Calculated properties

monoclinic ZnCoSb₆ in C2/m
functional: r²SCAN+rVV10
field gradient Vzz (Co): 1.95 ×10²¹ V/m²
field gradient's asymmetry (Co): 0.70
quadrupole coupling size (Co): 19.9 MHz
highest NQR line (Co): 4.03 MHz
field gradient Vzz (Zn): 1.27 ×10²¹ V/m²
field gradient's asymmetry (Zn): 0.84